Computed values

When Os-doped 2H-MoSe2 (P63/mmc) with 4.17% of Mo sites substituted (6.7×10²⁰ cm⁻³) (no SOC, bulk layered, periodic neutral dopants at the undoped r2SCAN+rVV10 lattice constants, mm2 site) is calculated with LAK on r2SCAN+rVV10 geometries (remark: not checked against measurements; another form is close in energy, and other methods may prefer it), the energy of the conduction valley at 0.25 of the way from K to H relative to the band edge (undoped host) is 0.172 eV, the change on doping in the energy of the conduction valley at 0.25 of the way from K to H relative to the band edge is 0.035 eV, the depth of the valence valley at K below the valence band edge (undoped host) is 0.315 eV and the change on doping in the depth of the valence valley at K below the valence band edge is -0.025 eV.

We ran HSE06 on r2SCAN+rVV10 geometries on Sn-doped m-ZrO2 (P21/c), 6.25 cat% Sn (epitaxially strained to the (001) plane of the polar phase at -2% biaxial strain, in its own lowest-energy orientation, single Zr30Sn2O64 SQS) (remark: not checked against measurements) and found that its energy relative to the polar Pca21 film is -47.9 meV per formula unit.

We ran HSE06 on r2SCAN+rVV10 geometries on polar orthorhombic (Pca21) ZrO2 with La on 6.25% of the cation sites and compensating vacancies on 1.56% of the O sites ((001) film at -2% biaxial strain, one quasi-random Zr30La2O63 cell, uniform polarization reversal with oxygen crossing the cation planes, through Pbcm) and found that its computed band gap (at the transition state) is 4.85 eV.

We ran ωB97X-D3(BJ) on Ir(acac)(cod) + SiH2Cl2 → IrH(SiHCl2)(acac)(cod) (oxidative addition, gas phase) (acac: acetylacetonate, cod: 1,5-cyclooctadiene) and found that its reaction entropy at 298 K and 1 bar is -180.4 J/(mol K) and its zero-point contribution to the reaction enthalpy is 7.7 kJ/mol.

When the sublimation Mg2(C8H11N2)2(tBu)2(s) → Mg2(C8H11N2)2(tBu)2(g) (C8H11N2 has SMILES CC(C)N=Cc1ccc[n-]1) (crystalline molecular solid, P-1 symmetry, primitive-cell Z = 1) is calculated with PBE0-D4//rev-vdW-DF2 (remark: the same calculation in rev-vdW-DF2 missed its lab check on differences between like compounds), the static sublimation energy (no vibrations) is 143.9 kJ/mol, the sublimation enthalpy at 298 K is 139.4 kJ/mol and the D4 dispersion part of the static sublimation energy is 150.2 kJ/mol.

We ran rev-vdW-DF2//r2SCAN+rVV10 on the etch step *AuF + *F → AuF2(g) (the Au is an adatom, and takes F from the terrace) on Au(111) + 3.4 F nm⁻² (terrace) (surface unit cell of 1.16 nm²) (remark: not checked against measurements) and found that its activation barrier (from an intermediate) is 0.28 eV and its reverse barrier (from the adsorbed products) is 0.85 eV.

We ran RPBE on V segregated at the Σ5 (210)[001] symmetric tilt grain boundary in bcc Mo (one segregated atom for every 0.89 nm² of boundary) (remark: only its sign in r2SCAN was checked against measurements; the fracture surfaces are metastable) and found that its Rice-Wang change in the work of separation per solute atom (negative if embrittling) (solute left where the cleavage finds it) is 0.13 eV.

We ran RPBE ΔSCF on r2SCAN+rVV10 geometries on a Cl atom (bonded to Ta) of intact adsorbed TaCl5 on NiAl(110) (clean surface) (surface coverage 1.08 nm⁻²) (remark: not checked against measurements; a charge-transfer final state, so the main line may lie higher) and found that its core-level Cl 2p3/2 binding-energy shift (relative to Cl bonded to Ta in gaseous TaCl5, a mean over 5 such atoms, after adding the adsorbate-free surface's work function) is -3.51 eV.

When a substitutional rhodium impurity at the magnesium site in cubic MgZn3Se4 (P-43m) (ordered phase of the alloy) is calculated with DD-RSH-CAM (remark: less sure for a partly filled d or f shell; a charge may not be stable), the transition level above valence band (+2/+1) is 0.13 eV and the transition level below conduction band (+2/+1) is 3.25 eV.

We ran optB88-vdW//rev-vdW-DF2 on adsorbed Ir(hfac)(CO)2 on the Ir(100) slab (hfac: hexafluoroacetylacetonate) (remark: the same calculation in rev-vdW-DF2 missed its lab check) and found that its adsorption energy (negative if bound) is -3.48 eV and its formation energy (against Ir(s), CH4(g), H2O(g), HF(g) and H2(g)) is 10.13 eV.

We ran r2SCAN-D4/SMD//B3LYP-D4 on the aq. reaction producing GeH2(OH)(ONH2) + SiH4 from NH2OH + GeH2(OH)(SiH3) (1 molar in pure water, molecules treated as undissociated, explicit solvent omitted) (remark: checked against only a few measurements) and found that its Gibbs energy of reaction at 25 °C is -25.4 kJ/mol.

We ran r2SCAN on HSE06 geometries on Co on Ga's site in InGaZnO4 (P2/m) (Ga and Zn ordered in rows, charge -1, spin 3/2, about Cs symmetry, nucleus: In with 6 O at 2.15 to 2.22 Å, 3.6 Å from the atom with the most spin, mean of 2 alike) and found that its quadrupole coupling eQVzz/h of ¹¹⁵In is 151 MHz and its net spin on the atom (in its Voronoi cell) is 0.001 electrons.